At the optB86b-vdW on r2SCAN geometries level, Co impurity in Ag (No. 225) (remark: the same calculation in r2SCAN missed its lab check on differences between solutes) shows an equilibrium activation energy of diffusion by vacancies, from its most stable site of 1.69 eV.

According to DD-PBE0 + transition-state theory with r2SCAN prefactors, a-InGaZnO4:H_i (N = 168 atoms, sample 4) (remark: a learned potential made the glass; the activation energy is too high, to judge by measurements) has a log10 of the diffusivity's Arrhenius prefactor in cm²/s (charge +1, 100 to 400 °C) of -0.5.

According to r2SCAN+rVV10, polar orthorhombic (Pca21) Hf0.5Zr0.5O2 with N on 3.12% of the anion sites and compensating vacancies on 1.56% of the O sites ((111) film at -2% biaxial strain, one quasi-random Hf16Zr16O61N2 cell, uniform polarization reversal with the polar and spacer layers swapping roles) (remark: not checked against measurements) has a switching barrier of 61.1 meV per formula unit, an energy of the reversed state relative to the start, with the dopants left in place of 40.0 meV per formula unit, a spontaneous polarization (half the charge switched along c) of 54.7 μC/cm² and a spontaneous polarization (normal to the film) of 32.6 μC/cm².

According to HSE06, Ag on C's site in C (Fd-3m) (net spin 2 μB at charge -1 and 1 μB at charge -2) (remark: the spin is unsure; such values missed their lab check) has an emission width at 0 K (electron capture at charge -1) of 0.15 eV and an emission width at 0 K (hole capture at charge -2) of 0.16 eV.